DFT results

Q: What does r²SCAN give for O4 Ti1 V1 in Cm, no. 8?
A: The computed band gap is 0.4 eV.